lanthanum-doped ZrO2 in the polar Pca2_1 phase, La on 6.25% of cation sites with compensating V_O on 1.56% of O sites, (111) film with ε_xx = ε_yy = -1% in the film plane, one quasirandom Zr30La2O63 supercell, monodomain, index 1 for the long axis, index 3 for the polarization direction relative to fluorite / LDA (remark: not checked against measurements) / C44: 83 GPa / C55: 83 GPa / C66: 114 GPa
ScAl3 in Pm-3m, vacancy-mediated Co diffusion, substitutional on the Al site, paired with V_Al / optB86b-vdW on r²SCAN geometries (remark: not checked against measurements) / solute–vacancy binding energy (positive = attractive): -0.12 eV
polar orthorhombic HfO2 in Pca21, Au_Hf / HSE06 / nearest-neighbor Au-O distance (charge state -2): 2.07 Å / Δr(Au) from the lattice site, q = -2: 0.26 Å / nearest-neighbor Au-O distance (charge state -3): 2.07 Å / Δr(Au) from the lattice site, q = -3: 1.02 Å
gas-phase dissociative electron attachment e⁻ + CoCp(CNMe) → Co(CNMe) + Cp⁻, CNMe: methyl isocyanide / ωB97M-V//ωB97X-D3(BJ) (remark: not checked against measurements; spin-contaminated) / thermodynamic threshold energy at 0 K: 2.03 eV